Computed values

* Hf₂ZrTiSi₄ (space group Pm), +1.5% shear deformation between [010] and [001]: DFT-PBEsol electronic DOS in a window of about ±0.2 eV centered on the Fermi energy 0.262 states/eV per atom, energy difference ΔE with respect to the unstrained lattice 1.786 meV/atom, shearing stress 2.331 GPa
* Mg₃BiPAs₂ (space group P6̄m2), at 1.5 GPa: PET-OMAD-S+D3(BJ) (machine-learned potential) (remark: without LO-TO splitting) maximum zone-center phonon frequency (no LO-TO splitting) 441 cm^-1
* Ir2GeSi (space group P21): DFT-PBE Ir-site bond length averaged over the 13 nearest neighbours 2.793 angstrom
* YAlSe₃ (space group R3̄c): DFT-PBEsol ΔH_f -1.19 eV atom⁻¹
* Ga₃PAsSb (space group P3m1): PET-OMat-S (machine-learned potential) Voigt–Reuss–Hill shear modulus 35.66 GPa, VRH Young's modulus 88.48 GPa, C11 108.1 GPa, C12 33.26 GPa, C13 26.88 GPa, C33 121.7 GPa
* Al₂B₄N₅As (space group P3m1), at 6 GPa: optB88-vdW electronic DOS in a window of about ±0.4 eV centered on the Fermi energy 0.167 states/eV per atom
* ScBiAl₂O₆ (space group R3), under uniaxial strain of +1.6% in the [11̄00] direction: DFT-PBE (remark: doubtful) directionally averaged hole effective mass (harmonic mean) 1.605 m_0
* ordered Hf₀.₂₅Zr₀.₇₅N (space group P4/mmm), (001) in-plane biaxial strain of +2.4%: DFT-PBE (remark: doubtful) energy difference ΔE with respect to the unstrained lattice 21.95 meV/atom
* zinc oxide (ZnO), 2D sheet: PBEsol+D3 conduction band minimum below the vacuum level 3.46 eV
* Ta₂VC₃ (space group P6̄): vdW-DF-cx volume 11.1 Å3/atom
* BaPdNiAs2 (space group I-4m2): RPBE volume 22.5 Å3/atom
* Fe7Co4Ni3 (space group P4/mmm), -1% uniaxial strain along [001]: DFT-PBE volume 11.5 Å3/atom
* ScBN2 (space group P-6m2): vdW-DF2 ΔH_f -0.12 eV atom⁻¹
* TaSe₄ (space group P4/mcc): DFT-PBE lowest q = 0 optical phonon frequency ν_opt (minus sign if imaginary) 90.12 cm^-1
* cubic spinel AgIn₅S₈ (space group F4̄3m): DFT-PBEsol unit cell dimension a 10.80 angstrom, theoretical density 4.941 g/cm³, mean nearest-neighbor separation 2.510 angstrom, shortest S nearest-neighbour distance 2.462 angstrom, longest center-to-vertex distance in the S coordination polyhedron 2.674 angstrom; vs experiment: AgIn5S8 (spinel, Fd-3m): density = 4.85 g/cm³ (experimental, not X-ray)
* Na₂NiAs₂ (space group Cmcm): PET-OMat-S (machine-learned potential) ΔH_f -0.35 eV atom⁻¹
* MgCu2-type ZrW₂, (001) in-plane biaxial strain of -2.4%: PW91+SOC electronic DOS in a window of about ±0.2 eV centered on the Fermi energy 0.533 states/eV per atom
* ordered Sc₀.₈In₀.₂N (space group I4/mmm): DFT-PBE volume 11.8 Å3/atom
* CaLaPd4As4 (space group C2/m): DFT-PBEsol Ca-site bond length averaged over the 16 nearest neighbours 3.304 angstrom
* ordered Ta₀.₃₇₅Nb₀.₆₂₅ (space group Pmmm), in the Ta₃Mo₅ lattice: DFT-r2SCAN calculated band gap E_g 0.00 eV
* lithium bismuthate (LiBiO₃) (space group R3̄c): SevenNet-0+D3(BJ) (machine-learned potential) (remark: without LO-TO splitting) maximum zone-center phonon frequency (no LO-TO splitting) 600 cm^-1
* RbCd₂AsSe (space group I4̄m2): DFT-PBE (remark: without LO-TO splitting) maximum zone-center phonon frequency (no LO-TO splitting) 184 cm^-1
* SnC₃ (space group P4̄m2), under uniaxial strain of -0.8% in the [001] direction: DFT-PBE energy difference ΔE with respect to the unstrained lattice 0.927 meV/atom, uniaxial tensile stress (negative in compression) -3.357 GPa
* Ge7Si (space group P3m1), +2% biaxial strain in the (0001) plane: DFT-r2SCAN energy difference ΔE with respect to the unstrained lattice 10.09 meV/atom, average in-plane normal stress (+ tensile, − compressive) 3.460 GPa